When the recoil ejection of Ga from the surface of rearranged form of bare β-Ga2O3(010) (kick 50° from the outward normal at a random open azimuth to the Ga atom, which has 4 Ga-O bonds to the surface and lies 0.29 Å below the highest atom, 1.37 nm² cell at 0 K, one trajectory after a recoil of 20.55 eV) is calculated with r²SCAN molecular dynamics, the instantaneous Ek of Ga in the surface-normal direction at 11.1 fs is 7.42 eV, the instantaneous Ek of Ga in the surface-normal direction at 23.45 fs is 6.01 eV, the instantaneous Ek of Ga in the surface-normal direction at 35.25 fs is 5.05 eV, the instantaneous Ek of Ga in the surface-normal direction at 49.18 fs is 4.30 eV, the instantaneous Ek of Ga in the surface-normal direction at 65.44 fs is 3.62 eV and the instantaneous Ek of Ga in the surface-normal direction at 80.62 fs is 3.13 eV.